Calculations on GeTe (Pnma, #62) with PBE yield an E_form of -0.1 eV per atom. Experiment gives GeTe (R3m) a formation enthalpy of -33.4 kJ/mol (298 K).